Computed values

β-ZrF$_{4}$(100) with one ZrF$_{4}$ adunit, reaction Zr* + 4 F* + 4 CH4(g) → Zr(CH3)4(g) + 4 HF(g) at the added Zr atom (originally bonded to 6 F), simulation cell with a 1.54 nm² cross-section parallel to the surface; rev-vdW-DF2//r2SCAN+rVV10 (remark: r2SCAN+rVV10 missed its lab check on which materials etch); overall energy of reaction per atom etched: 11.16 eV
bare amorphous HfO$_{2}$ surface, reaction Hf* + 4 CH3COOH(g) → Hf vacancy holding 4 H + Hf(CH3COO)4(g) at a top Hf atom (originally bonded to 5 O), simulation cell with a 1.19 nm² cross-section parallel to the surface; rev-vdW-DF2//r2SCAN+rVV10 (remark: r2SCAN+rVV10 missed its lab check on which materials etch; one patch of a glass that a learned potential made); overall energy of reaction per atom etched: -3.19 eV
CoCl2(10-14), reaction Co* + 2 Cl* + 2 NH3(g) → Co vacancy + CoCl2(NH3)2(g) at a top Co atom (originally bonded to 5 Cl), 1.49 nm² cell; RPBE//r2SCAN+rVV10 (remark: not checked against measurements; another spin state is close in energy); overall energy of reaction per atom etched: -0.73 eV
α-AlF3(01-12) at its fivefold site, reaction Al* + 3 F* + HNMe2(g) → Al vacancy + AlF2(NMe2)(g) + HF(g) at a top Al atom (originally bonded to 5 F), 1.92 nm² cell; RPBE//r2SCAN+rVV10 (remark: r2SCAN+rVV10 missed its lab check on which materials etch); overall energy of reaction per atom etched: 4.16 eV
anatase TiO$_{2}$(101) after fluorination to 10.3 F nm⁻², reaction Ti* + 4 F* + 3 Sn(acac)2(g) → Ti vacancy + TiF(acac)3(g) + 3 SnF(acac)(g) at a top Ti atom (originally bonded to 4 O and 2 F), simulation cell with a 1.16 nm² cross-section parallel to the surface; RPBE//r2SCAN+rVV10 (remark: r2SCAN+rVV10 missed its lab check on which materials etch); overall energy of reaction per atom etched: 1.48 eV
fluorinated wurtzite ZnO(10-10), with 11.9 F per nm², reaction Zn* + 2 F* + Zn(C2H5)2(g) → Zn vacancy + 2 ZnF(C2H5)(g) at a top Zn atom (originally bonded to 4 F and 1 O), 1.34 nm² cell; RPBE//r2SCAN+rVV10 (remark: r2SCAN+rVV10 missed its lab check on which materials etch; the surface is metastable, as it has a lower form); overall energy of reaction per atom etched: 0.80 eV
bare β-Ga2O3(010), reaction Ga* + 3 Htfac(g) → Ga vacancy holding 3 H + Ga(tfac)3(g) (tfac = trifluoroacetylacetonate) at a top Ga atom (originally bonded to 3 O), 1.37 nm² cell; ωB97M-V//r2SCAN+rVV10 (remark: r2SCAN+rVV10 missed its lab check on which materials etch; the surface is metastable, as it has a lower form); overall energy of reaction per atom etched: -4.22 eV
solid ZrF$_{4}$ (C2/c), etch reaction ZrF4(s) + HI(g) → ZrF3I(g) + HF(g); rev-vdW-DF2//r2SCAN+rVV10 (remark: only r2SCAN+rVV10 has a lab check's verdict); overall energy of reaction per atom etched: 2.26 eV
solid LaF$_{3}$ (P-3c1), etch reaction LaF3(s) + 2 NH3(g) → LaF3(NH3)2(g); RPBE//r2SCAN+rVV10 (remark: only r2SCAN+rVV10 has a lab check's verdict); overall energy of reaction per atom etched: 1.06 eV
Co(0001) with one atom added on the surface, reaction Co* + 4 CO(g) → Co(CO)4(g) at the added Co atom (originally bonded to 3 Co), simulation cell with a 1.31 nm² cross-section parallel to the surface; r2SCAN+rVV10 (remark: not checked against measurements); overall energy of reaction per atom etched: -3.14 eV
bulk SnF4 (I4/mmm), etch reaction SnF4(s) + 4 Hacac(g) → Sn(acac)4(g) + 4 HF(g); RPBE//r2SCAN+rVV10 (remark: only r2SCAN+rVV10 has a lab check's verdict); overall energy of reaction per atom etched: 2.44 eV
α-Al$_{2}$O$_{3}$(0001) slab with a fluorinated surface holding 15.3 F per nm², reaction Al* + 3 F* + 2 H2O(g) → Al vacancy + AlF(OH)2(g) + 2 HF(g) at a top Al atom (originally bonded to 3 O and 3 F), simulation cell with a 1.37 nm² cross-section parallel to the surface; r2SCAN+rVV10 (remark: this method missed its lab check on which materials etch); overall energy of reaction per atom etched: 5.79 eV
MgF$_{2}$(110) facet, reaction Mg* + 2 F* + 2 SiCl4(g) → Mg vacancy + MgCl2(g) + 2 SiFCl3(g) at a top Mg atom (originally bonded to 5 F), simulation cell with a 1.58 nm² cross-section parallel to the surface; HSE06-D3(BJ)//r2SCAN+rVV10 (remark: r2SCAN+rVV10 missed its lab check on which materials etch); overall energy of reaction per atom etched: 4.56 eV
InF$_{3}$(01$\bar{1}$2) facet, reaction In* + 3 F* + 3 HNMe2(g) → In vacancy + In(NMe2)3(g) + 3 HF(g) at a top In atom (originally bonded to 6 F), simulation cell with a 1.17 nm² cross-section parallel to the surface; ωB97M-V//r2SCAN+rVV10 (remark: r2SCAN+rVV10 missed its lab check on which materials etch); overall energy of reaction per atom etched: 6.63 eV
NiCl$_{2}$(10$\bar{1}$4) facet, reaction Ni* + 2 Cl* + PMe3(g) → Ni vacancy + NiCl2(PMe3)(g) at a top Ni atom (originally bonded to 5 Cl), simulation cell with a 1.44 nm² cross-section parallel to the surface; r2SCAN+rVV10 (remark: not checked against measurements; a structure isn't fully relaxed; another spin state is close in energy); overall energy of reaction per atom etched: 1.70 eV
solid GaF$_{3}$ (R-3c), etch reaction GaF3(s) + TMEDA(g) → GaF3(TMEDA)(g) (TMEDA = tetramethylethylenediamine); ωB97M-V//r2SCAN+rVV10 (remark: only r2SCAN+rVV10 has a lab check's verdict); overall energy of reaction per atom etched: 0.49 eV